First-principles data

CsMn2SbBr2 [P-42m] was studied in DFT (r2SCAN), where its calculated lowest direct bandgap equals 0.08 eV.
Within DFT (r2SCAN), the (120) surface plane of betaII-lithium orthovanadate is found to have a γ_surf of 0.56 J m⁻².
Within DFT (r2SCAN), monoclinic MnLaSiO5 [No. 15] is found to have an average volume per atom of 12.1 Å³ per atom.
Within r2SCAN+rVV10, trigonal AlAu6P3 [No. 164] is found to have a magnetic moment of 0.00 μ_B/atom.